Calculated properties

1. inverse perovskite Ba₃GeO (space group #62): HSE E_form -1.39 eV/atom
2. Zn₁₆GeSi₇O₃₂ (space group #8): r2SCANh E_form -2.22 eV/atom
3. Cu₂B₂Se₃S (space group #5): r²SCAN E_form -0.24 eV/atom
4. Fe₈Ir (space group #139): r²SCAN E_form -0.08 eV/atom
5. AgGaTeSe (space group #24): r²SCAN E_form -0.43 eV/atom
6. K₃Ag₃As₂ (space group #166): HSE E_form -0.41 eV/atom
7. ZrTiC (space group C2/m): r²SCAN E_form -0.70 eV/atom
8. Zr₃Ti₂Ga₃ (space group #193): r2SCAN+rVV10 E_form -0.60 eV/atom
9. BaNb₂V₂O₁₁ (space group #166): r²SCAN E_form -2.89 eV/atom
10. Ba₁₁Sr₄AgO₁₆ (space group #139): r2SCAN0 E_form -2.57 eV/atom
11. Si₆₃C (space group #215), nonmagnetic calculation: HSE E_form 0.02 eV/atom
12. Sc₃GaN (space group #221): r2SCAN+rVV10 E_form -1.32 eV/atom
13. KErTe₂ (space group #166): r2SCAN+rVV10 E_form -1.64 eV/atom
14. NdTe₅ (space group #62): r2SCAN+D4 E_form -0.71 eV/atom
15. Hf2ZrO (space group Cc): r2SCAN+rVV10 E_form -1.52 eV/atom
16. Sr₃InO (space group #221): r²SCAN E_form -1.46 eV/atom
17. K₂Cd(N₃)₄ (space group #12): r2SCAN+rVV10 E_form 0.05 eV/atom
18. Pd3Cu3Ga2 (space group Pmmm): r²SCAN E_form -0.37 eV/atom
19. ScSbS₃ (space group #11): r²SCAN E_form -1.20 eV/atom
20. Hf2Cu2Ga3 (space group I4/mmm): r²SCAN E_form -0.17 eV/atom
21. K₂PtAs₂ (space group #63): r²SCAN E_form -0.63 eV/atom
22. Zr₅ZnSn₃ (space group #193): r²SCAN E_form -0.64 eV/atom
23. KMg₅Sn₂ (space group #166): r²SCAN E_form -0.16 eV/atom
24. TaSe (space group #166): r2SCAN+D4 E_form -0.69 eV/atom
25. Zr2ZnSb3 (space group P-4m2): r²SCAN E_form -0.59 eV/atom
26. Cu₇TiV₈O₃₂ (space group #1): r2SCAN+U+rVV10 E_form -1.69 eV/atom
27. ZrNi₂Zn₃ (space group #44): r²SCAN E_form -0.33 eV/atom
28. Rb₂₄La₇NbSb₁₆O₄₈ (space group #8): r²SCAN E_form -2.10 eV/atom
29. MgGa₂GeN₄ (space group #121): HSE E_form -0.57 eV/atom
30. Sc₂NiSi₃ (space group #59): r²SCAN E_form -0.80 eV/atom
31. hafnium(IV) nitride (space group #139): r²SCAN E_form -1.66 eV/atom
32. V₉C₂N₄ (space group #165): r²SCAN E_form -0.97 eV/atom